{"compound": "rhodium palladium germanide (RhPd3Ge4)", "space_group": "Pm, no. 6", "system": "neutral Rh antisite on the Ge site (site 1 of 4), 32-atom cell, from the pure elements", "method": "r2SCAN", "formation enthalpy [eV]": 2.24}
{"compound": "intermetallic TiNiAl5", "space_group": "R3m, no. 160", "method": "mBEEF", "D(E) averaged from about 0.4 eV below to about 0.4 eV above EF [states/eV per atom]": 0.489}
{"compound": "intermetallic LuPtSn", "space_group": "P-62m, no. 189", "system": "(10-10) face, 12.8 Å film", "method": "PET-OMat-S (machine-learned potential)", "surface energy [J m-2]": 1.16}
{"compound": "strontium yttrium copper sulfide (SrYCuS3)", "space_group": "Cmcm, no. 63", "system": "neutral Sr antisite on the Y site, 36-atom cell, from the pure elements", "method": "r2SCAN+D3(BJ)-ATM", "formation enthalpy [eV]": 2.18}
{"compound": "Ba2Al7Ge", "space_group": "P-4m2", "system": "neutral Al vacancy (site 4 of 5), 40-atom cell, from the pure elements", "method": "r2SCAN+SOC", "formation enthalpy [eV]": 1.15}
{"compound": "iron bismuth tin oxide (FeBi2SnO6)", "space_group": "P21/c, no. 14", "system": "(010) face, 9.0 Å film", "method": "r2SCAN", "calculated energy gap [eV]": 0.95}
{"compound": "indium gallium aluminum nitride (InGa2Al2N5)", "space_group": "I4mm, no. 107", "method": "PBEsol", "hole effective mass (harmonic mean over directions) [m0]": 0.491, "VRH shear modulus G [GPa]": 136.2, "isotropic Young's modulus in the Voigt–Reuss–Hill (VRH) scheme [GPa]": 336.7, "c11 [GPa]": 464.2, "c12 [GPa]": 49.76}
{"compound": "intermetallic CoRhPtAl4", "space_group": "C2/m, no. 12", "method": "r2SCAN", "average distance from Co to its 11 nearest neighbors [angstrom]": 2.601, "average distance from Rh to its 11 nearest neighbors [angstrom]": 2.645}
{"compound": "MgYPd4Sn2", "space_group": "R-3m", "system": "(10-10) surface, 5.3 Å film", "method": "PBEsol", "D(E) averaged from about 0.2 eV below to about 0.2 eV above EF [states/eV per atom]": 0.467}
{"compound": "intermetallic Ti6RuCu5", "space_group": "Cmm2, no. 35", "system": "(010) face, 6.5 Å film", "method": "r2SCAN", "average nearest-neighbor distance ⟨dNN⟩ [angstrom]": 2.487, "vertical distance between the film's topmost and bottommost nuclei [angstrom]": 4.369, "min. internuclear distance [angstrom]": 2.383}
{"compound": "intermetallic Ta2Al3", "space_group": "Fdd2, no. 43", "method": "r2SCAN", "enthalpy of formation [eV/atom]": -0.26, "experiment": "Ta2Al3 (phase not stated): formation enthalpy = -94.6 kJ/mol (298 K, Knudsen effusion mass spectrometry)"}
{"compound": "intermetallic NbCo", "space_group": "Pnma, no. 62", "system": "(001) face, 5.0 Å film", "method": "r2SCAN", "average nearest-neighbor distance ⟨dNN⟩ [angstrom]": 2.371, "vertical distance between the film's topmost and bottommost nuclei [angstrom]": 3.217, "min. internuclear distance [angstrom]": 2.290}